crystal  system  method  remark  result
La_Al in an amorphous-Al<sub>2</sub>O<sub>3</sub> stack between Mo(110) electrodes carrying 6.2×10¹⁴ additional O per cm²  2.4 Å from the electrode's outer plane at interface 1, at a site bonded to 5 O, 8.9×10¹³ per cm²  r²SCAN  one site in one model  number of Bader electrons that the electrode gains from the defect 0.03; length of the La atom's shortest bond, to O 2.21 Å; Bader charge of the La atom 1.98 e
N on O's site in a stack of amorphous HfO<sub>2</sub> between TiN(001) electrodes  d = 2.4 Å from the electrode's outermost plane, interface 1, 2 Hf + 1 Ti coordination, 8.6×10¹³ cm^-2  GGA-PBEsol  one site in one model; includes another atom's leaving its site  number of Bader electrons that the electrode gains from the defect -0.37; Bader charge of the N atom -1.63 e
H replacing O in the TaN(001) / a-HfO<sub>2</sub> / TaN(001) stack with 4.8 O atoms per nm² in excess  d = 1.9 Å from the electrode's outermost plane, interface 1, 2 Hf + 1 Ta coordination, 8.0×10¹³ cm^-2  HSE  one site in one model; the defect moves or rebonds away from this site  number of Bader electrons that the electrode gains from the defect 0.66; Bader charge of the H atom -0.53 e
Al occupying one Hf site in a stack of orthorhombic-phase Hf<sub>0.5</sub>Zr<sub>0.5</sub>O<sub>2</sub> between (111)-oriented TiN electrodes  o-phase Hf<sub>0.5</sub>Zr<sub>0.5</sub>O<sub>2</sub>, distance to outer electrode plane 7.7 Å (interface 2), site CN = 7 (O), 6.3×10¹³ cm⁻²  HSE  one site in one model; run without spin  number of Bader electrons that the electrode gains from the defect -0.11; length of the Al atom's shortest bond, to O 1.86 Å; Bader charge of the Al atom 2.58 e
Ti_Zr substitutional defect in the TiN(001)/m-ZrO<sub>2</sub>(010)/TiN(001) heterostructure with 5.5 O/nm² in excess  within the monoclinic ZrO<sub>2</sub> layer, d = 3.1 Å from the electrode's outermost plane, interface 1, 7 O neighbours, 9.2×10¹³ cm^-2  LAK  one site in one model  number of Bader electrons that the electrode gains from the defect -0.10; Bader charge of the Ti atom 2.38 e
O vacancy in a stack of orthorhombic Hf0.5Zr0.5O2 between W(001) electrodes with 6.0 more O per nm²  in orthorhombic Hf<sub>0.5</sub>Zr<sub>0.5</sub>O<sub>2</sub>, 8.9 Å from the outermost electrode plane at interface 2, site coordinated by 2 Hf and 1 Zr, 7.5×10¹³ cm⁻²  r²SCAN  one site in one model  number of Bader electrons that the electrode gains from the defect 0.81; shortest distance across the vacancy, Zr-Hf 3.90 Å
O interstitial in an W(110)/amorphous Al<sub>2</sub>O<sub>3</sub>/W(110) stack  1.5 Å from the outermost atomic plane of the electrode at interface 2, 8.8×10¹³ cm⁻²  r²SCAN  one site in one model; unstable Bader basins  number of Bader electrons that the electrode gains from the defect -1.12; Bader charge of the O atom -1.38 e
O interstitial in an O-enriched TiN(001)/a-Al<sub>2</sub>O<sub>3</sub>/TiN(001) stack (+5.2 O/nm²)  2.1 Å from the outermost atomic plane of the electrode at interface 2, 8.6×10¹³ cm⁻²  LAK  one site in one model; the defect moves or rebonds away from this site; includes another atom's leaving its site  number of Bader electrons that the electrode gains from the defect -1.51; Bader charge of the O atom -1.41 e
N on O's site in a stack of amorphous SiO2 between Ru(0001) electrodes with 1.1 more O per nm²  6.9 Å from the electrode's outer plane at interface 1, in the amorphous SiO2, at a site bonded to 2 Si, 10.5×10¹³ per cm²  HSE  one site in one model; includes a false magnetism of the electrode; a level is partly filled, so the charge isn't a whole one  number of Bader electrons that the electrode gains from the defect -0.45; Bader charge of the N atom -2.17 e
Cl_O in a stack of (001)-oriented m-HfO<sub>2</sub> between (001)-oriented Ti<sub>3</sub>AlC electrodes  within the monoclinic HfO<sub>2</sub> layer, d = 8.8 Å from the electrode's outermost plane, interface 1, 3 Hf neighbours, 7.5×10¹³ cm^-2  LAK  one site in one model; unstable Bader basins  number of Bader electrons that the electrode gains from the defect 0.12; Bader charge of the Cl atom -0.72 e
H interstitial in a W(110)/monoclinic HfO<sub>2</sub>(010)/W(110) stack  2.0 Å from the outermost atomic plane of the electrode at interface 1, 9.4×10¹³ cm⁻²  GGA-PBEsol  one site in one model  number of Bader electrons that the electrode gains from the defect -0.37; Bader charge of the H atom -0.57 e
O interstitial in a Pt(111)/monoclinic HfO<sub>2</sub>(010)/Pt(111) stack  1.9 Å from the outermost atomic plane of the electrode at interface 2, 9.4×10¹³ cm⁻²  r²SCAN  one site in one model  number of Bader electrons that the electrode gains from the defect -0.88; length of the O atom's shortest bond, to Pt 2.01 Å; Bader charge of the O atom -1.13 e
F interstitial in an Ru(0001)/amorphous HfO<sub>2</sub>/Ru(0001) stack  2.1 Å from the outermost atomic plane of the electrode at interface 1, 10.5×10¹³ cm⁻²  LAK  one site in one model  number of Bader electrons that the electrode gains from the defect -0.61; Bader charge of the F atom -0.79 e
O vacancy in a stack of amorphous HfO2 and amorphous SiO2 between TiN(001) electrodes with 1.7 more O per nm²  6.5 Å from the electrode's outer plane at interface 2 (with the amorphous SiO2), in the amorphous SiO2, at a site bonded to 2 Si, 8.6×10¹³ per cm²  LAK  one site in one model; unstable Bader basins  number of Bader electrons that the electrode gains from the defect 0.00